Calculated properties

W-site Y in amorphous Ta40W35Si25, averaged over the different sites by r²SCAN (remark: a learned potential made the glass) → Bader effective charge of Y, positive for electron loss 1.28 e, V_B(Y) 13.3 Å³, local moment on the Y atom 0 μ_B, d_min(Y–X), X = any neighbouring atom 2.60 Å
Y2O3(111) (bixbyite, fluorinated, bridging F at 3.1 nm⁻²), surface Y atom (bonded to 5 O, and to O of the adsorbate; 1.4 Å below the adsorbate-free surface's top heavy atom; one of 3 alike) beside reacted HCOOH (split into CHO2 (on Y) and H (on O)), adsorbate coverage of 0.52 per nm² by r2SCAN on r2SCAN+rVV10 geometries (remark: other products may be lower) → ground-state q_Bader(Y) 2.23 e, final-state partial charge on Y from Bader analysis, including the charge of the core hole 2.56 e
ZrHfO4 (Pc, monoclinic), Y on the Zr site adjacent to F on the O site, polar orthorhombic phase, Hf and Zr in alternate (001) planes, charge -2, on the O site with 2 Zr at 2.04 to 2.16 Å and 1 Hf at 2.13 Å, atom: Y with 1 F at 2.19 Å and 6 O at 2.21 to 2.41 Å, part of the defect by r²SCAN → Y Bader charge q (ground state) 2.23 e